We ran optB88-vdW on rev-vdW-DF2 geometries on an ordered monolayer of the phosphonic acid C11H25O3P (R-PO(OH)2 → RPO3H* + ½ H2, R = undecyl) on adsorbate-free Al(111) surface (areal density 4.84 nm⁻², 1-molecule supercell) (remark: this kind of calculation missed its lab check; such changes were mostly too negative; noisy by about 0.05 eV; a thicker slab binds a little more weakly) and found that its change in work function after coating (Δφ) is -2.00 eV.
When an ordered monolayer of the carboxylic acid C11H5F17O2 (R-COOH → RCOO* + H*, R = 1H,1H,2H,2H-perfluorodecyl, H* on a surface anion) on bare GaN(10-10) surface (areal density 2.03 nm⁻², 1-molecule supercell) is calculated with BEEF-vdW on rev-vdW-DF2 geometries (remark: this kind of calculation missed its lab check; such changes were mostly too negative), the work function change upon coating (vacuum level shift, no band bending) is -0.35 eV.
When an ordered monolayer of the phosphonic acid C11H26NO3P (R-PO(OH)2 → RPO3H* + H*, R = 11-aminoundecyl, H* on a surface anion) on bare (101)-oriented anatase TiO2 substrate (areal density 5.17 nm⁻², 2-molecule supercell) is calculated with rev-vdW-DF2 (remark: this kind of calculation missed its lab check; such changes were mostly too negative; protons moved, so the layer isn't quite the equation's product), the work function change upon coating (vacuum level shift, no band bending) is -1.82 eV.
When an ordered monolayer of the silanetriol C4H12O3Si (O-H* + R-Si(OH)3 → O-Si(OH)2R* + H2O, R = butyl) on hydroxylated monoclinic HfO2(001), with 7.6 bridging OH per nm² (3.79 molecules per nm², 1 per cell) is calculated with rev-vdW-DF2 (remark: this kind of calculation missed its lab check; such changes were mostly too negative; the silanes aren't cross-linked), the work function change upon coating (vacuum level shift, no band bending) is -0.62 eV.
We ran optB88-vdW on rev-vdW-DF2 geometries on an ordered monolayer of the alkyne C12H5F17 (R-C≡CH → RCC* + ½ H2, R = 1H,1H,2H,2H-perfluorodecyl) on bare RuAl(110) surface (areal density 2.66 nm⁻², 1-molecule supercell) (remark: this kind of calculation missed its lab check; r2SCAN+rVV10's magnetism here may be an artefact; such changes were mostly too negative; noisy by about 0.05 eV) and found that its change in work function after coating (Δφ) is 0.66 eV.
When an ordered monolayer of the phosphonic acid C12H11O3P (R-PO(OH)2 → RPO3H* + ½ H2, R = biphenyl-4-yl) on adsorbate-free Ir(111) surface (areal density 5.24 nm⁻², 2-molecule supercell) is calculated with BEEF-vdW on rev-vdW-DF2 geometries (remark: this kind of calculation missed its lab check; such changes were mostly too negative), the change in work function after coating (Δφ) is -3.10 eV.